Simulation summary

Calculations on Al4BP5 in R3m, rhombohedral with SevenNet-0 (machine-learned potential) (remark: without LO-TO splitting) yield a highest zone-center phonon of 600 cm-1.

Calculations on YIrSi3 in I4mm with PET-OMat-S (machine-learned potential) (remark: without LO-TO splitting) yield a highest zone-center phonon of 406 cm-1.